Calculated properties

formula & space group & case & theory & remark & result \\
\hline
Cr4C3 & C2/m & (31-1) surface, slab: large & learned potential, on a structure that it relaxed and DFT didn't & - & nitrogen adsorption energy predicted by a machine-learning interatomic potential on a structure optimised by the potential rather than by DFT -0.83 eV; oxygen adsorption energy predicted by a machine-learning interatomic potential on a structure optimised by the potential rather than by DFT -0.23 eV; adsorption energy of N relative to that of O from a machine-learned potential, on a structure relaxed with that potential rather than DFT -0.61 eV \\
CoRh$_3$ (10$\bar{1}$0) surface & P6$_3$/mmc, no. 194 & - & DFT (r2SCAN) & - & work function Φ 4.82 eV \\
TaNbS & P4/mmm & - & DFT (r2SCAN) & - & modulus of rigidity (G) 51 GPa; Young modulus 122 GPa \\
VWMn$_2$Fe$_2$AlSi & P$\bar{4}$m2, no. 115 & - & DFT (r2SCAN) & - & atomic volume 11.6 Å³/atom \\
Tl$_2$Ba$_5$F$_{12}$ (0001) surface & R$\bar{3}$m, no. 166 & - & r2SCAN+rVV10 & - & surface energy γ 0.11 J/m2 \\
MgInF3 & Pm-3m & (100) surface & r2SCAN+rVV10 & about 0.3 eV less on a face of like energy & semilocal ionization energy 5.35 eV; electron affinity (semilocal DFT) 2.29 eV \\
CsSc$_4$S$_6$ & P2$_1$/m, no. 11 & - & DFT (r2SCAN) & - & formation energy from the elements -2.14 eV per atom \\
iron triantimonide skutterudite & - & - & DFT (r2SCAN) & - & magnetic moment 0.00 μB per atom \\